DFT results

PBE0-D3(BJ)//ωB97X-D3(BJ) predicts that the gas-phase dissociative ionization e⁻ + ZnMe(dmae) → Zn(dmae) + CH3⁺ + 2 e⁻ (dmae: 2-dimethylaminoethoxo) (remark: not checked against measurements) has an E_th (thermochemical, 0 K) of 13.09 eV.